Calculated properties

ethyl mercaptan adsorbed on the clean (0001) surface of titanium, molecular adsorbate, areal density 0.84 nm⁻²
functional: r2SCAN+rVV10
remark: the slab's magnetism is unchecked; the slab's magnetism is probably much exaggerated; at best metastable, as a reacted form is lower in r2SCAN+rVV10
work function change upon adsorption: -0.61 eV
absolute value of the Hirshfeld magnetic moment on the adsorbate: 0.19 μB